Calculated properties

crystal	system	method	remark	shortest O(adsorbate)–Co(surface) bond length [Å]	length of the longest bond from oxygen to surface cobalt [Å]	perpendicular height above the outermost heavy atom of the adsorbate-free substrate [Å]
bare Co(0001)	O atom (bonded to 3 Co of the surface) of the adsorbed product of the step MoO2Cl2 → MoOCl2* + O*, coverage 1.19 per nm²	r2SCAN+rVV10	the product may have lower forms	1.85	1.87	1.2